First-principles data

formula, space group, system, functional, calculated G₀W₀ quasiparticle band gap [eV], observed
pyroxene-type BiGaO3, -, against: water, G₀W₀@r2SCAN, 3.48, -
AlSiTe3, P-31m, -, G₀W₀@r2SCAN, 1.84, -
ordered Sc0.25Ga0.75N, "Cm, #8", -, G₀W₀@r2SCAN, 3.55, -
BiO6SbW, "C2, #5", -, G₀W₀@r2SCAN, 2.89, -
ordered Zr0.75Ti0.25O2, "I-42m, #121", -, G₀W₀@r2SCAN, 5.52, -
Pb3SnTe4, "P4/mmm, #123", -, G₀W₀@r2SCAN, 0.71, -
Al2O11Te4, "P21/c, #14", -, G₀W₀@r2SCAN, 4.80, -
gurimite (barium orthovanadate), -, -, G₀W₀@r2SCAN, 6.16, "optical gap 4.0 eV (rhombohedral, fundamental absorption boundary, optical absorption)"
defect chalcopyrite zinc aluminum telluride, -, against: ZnTe, G₀W₀@r2SCAN, 2.94, -
Te4O9, R-3, -, G₀W₀@r2SCAN, 4.20, -
cadmium phosphorus triselenide, "R-3, #148", -, G₀W₀@r2SCAN, 2.39, band gap 2.28 eV (rhombohedral)
tin diselenide, "Fdd2, #43", -, G₀W₀@r2SCAN, 2.80, "SnSe2 (phase not stated): band gap 1.0 eV (single crystal, indirect)"
sodium trititanate, "P21/m, #11", -, G₀W₀@r2SCAN, 5.31, "optical gap 3.7 eV (pristine, undoped, UV-vis diffuse reflectance)"
silicon disulfide, "P63mc, #186", -, G₀W₀@r2SCAN, 2.52, -
Mg4N4Ti, "P-1, #2", -, G₀W₀@r2SCAN, 3.02, -
hexagonal perovskite Ba5Nb4O15, -, -, G₀W₀@r2SCAN, 4.50, band gap 3.85 eV (layered perovskite)
InORb, "C2/m, #12", -, G₀W₀@r2SCAN, 1.87, -
tin thiohypodiphosphate, "R-3, #148", -, G₀W₀@r2SCAN, 2.39, -
BO3Sb, "C2/c, #15", -, G₀W₀@r2SCAN, 5.75, -
Cs2NaAlP2, Ibam, -, G₀W₀@r2SCAN, 2.71, -
Pt2Se3Tl, "P-3m1, #164", -, G₀W₀@r2SCAN, 0.65, -
Cd2MgTe4Zn, "I-4, #82", -, G₀W₀@r2SCAN, 2.51, -
Mg2Te3Zn, "Cc, #9", -, G₀W₀@r2SCAN, 3.51, -
Be2CdS3, "Fdd2, #43", -, G₀W₀@r2SCAN, 4.57, -